Computed values

LiLuIr2Sn2 [P63/mmc]; PBEsol; shear modulus: 38 GPa; Young's modulus: 104 GPa
monoclinic Ca₃Sc₄O₈ (calcium scandium oxide) [C2/m, #12], (312)-oriented surface; r2SCAN; work function: 2.82 eV
hexagonal Ta₂ZnC (tantalum zinc carbide) [P6₃/mmc, #194]; r²SCAN, intrinsic part, bands filled at 300 K; spin Hall conductivity in r2SCAN: -778 ħ/e S/cm; spin Hall conductivity in r2SCAN with the spin along its own flow: 121 ħ/e S/cm
rhombohedral ScRu₄Si₃ (scandium ruthenium silicide) [R3̄m, #166], spin-orbit: if heavy; phonons alone in r²SCAN, at 300 K; phonon-limited resistivity at 300 K: 10.40 μΩ cm; mean free path of electrons at 300 K in r2SCAN, with any correction for spin-orbit coupling: 20.1 nm
rhombohedral TiTa₄W₄Sn intermetallic [R3m, #160]; r2SCAN; bulk modulus: 222 GPa
trigonal W₄As₂Se₁₁ [P3, #143]; r²SCAN+rVV10; density: 6.87 g/cm³; energy above competing phases: 37 meV/atom; cohesive energy: 4.52 eV/atom
monoclinic In₂ZrSe₃ (indium zirconium selenide) [P2₁/m, #11]; G0W0 from r²SCAN; electrons' onset of fast impact ionisation by G0W0: 3.5 eV; calculated band gap by G0W0, as the ionisation rates use it: 0.56 eV; holes' onset of fast impact ionisation by G0W0: 3.7 eV; lifetime of electrons 15 eV above the conduction bottom by G0W0: 0.43 fs
KNaMo2O4 [R-3m]; r²SCAN+U; shear modulus: 57 GPa; Young's modulus: 145 GPa
rhombohedral Y₅Ni₂Rh₃ intermetallic [R3̄m, #166], (101̄1)-oriented surface; r2SCAN; work function: 2.98 eV
hexagonal Au₄InGa₃O₈ (gold indium gallium oxide) [P6₃/mmc, #194], temperature: 300, grain: 50; Boltzmann equation in PET-MAD, on a structure that the potential relaxed and DFT didn't; mean lattice thermal conductivity at 300 K by the Boltzmann equation in a learned potential: 12.43 W/(m K); lattice thermal conductivity in its best direction at 300 K by the Boltzmann equation in a learned potential: 18.79 W/(m K); lattice thermal conductivity in its worst direction at 300 K by the Boltzmann equation in a learned potential: 9.25 W/(m K); ratio of the best direction's lattice thermal conductivity to the worst's at 300 K by the Boltzmann equation in a learned potential: 2.03; mean lattice thermal conductivity with one isotope of each element at 300 K by the Boltzmann equation in a learned potential: 12.77 W/(m K); mean width of the phonons, as a share of their frequency, at 300 K by the Boltzmann equation in a learned potential: 1.82 %
(102) chalcopyrite zinc tin nitride surface [I4̄2d, #122]; r2SCAN; surface energy: 1.76 J/m2
(100) tetragonal Sc₂Ta₂C₃N surface [I4/mmm, #139]; r2SCAN; surface energy: 1.58 J/m2
(0001) trigonal LaBi₂Te₄I surface [P3m1, #156], another cut; r²SCAN+rVV10; surface energy: 0.15 J/m2
CaCrP2O7 [P-1]; r²SCAN+U; shear modulus: 37 GPa; Young's modulus: 93 GPa
α-copper indium diselenide; r2SCAN; density: 5.68 g/cm³; energy above competing phases: -35 meV/atom; cohesive energy: 3.40 eV/atom; vs experiment: density = 5.77 g/cm³ (chalcopyrite), cohesive energy = 3.239 eV per atom (heat of atomization)
orthorhombic BeCoSbS₂ [Pca2₁, #29]; r²SCAN+rVV10; density: 5.39 g/cm³; energy above competing phases: 83 meV/atom; cohesive energy: 4.22 eV/atom